Simulation summary

α-cristobalite SiO2(101) with 4.9 F per nm², ligand transfer F* + HBr → Br* + HF, which hands Br to a top Si atom (originally bonded to 3 O and 1 F), 1.63 nm² cell
functional: r2SCAN+rVV10
Br-Si separation at the saddle point (bond formed in the reaction): 2.53 Å
H-F separation at the saddle point (bond formed in the reaction): 1.11 Å
hydrogen-bromine distance in the transition-state geometry, for the bond that breaks: 1.72 Å
fluorine-silicon distance in the transition-state geometry, for the bond that breaks: 1.86 Å
lower bound on the imaginary frequency of the transition state: 366 cm⁻¹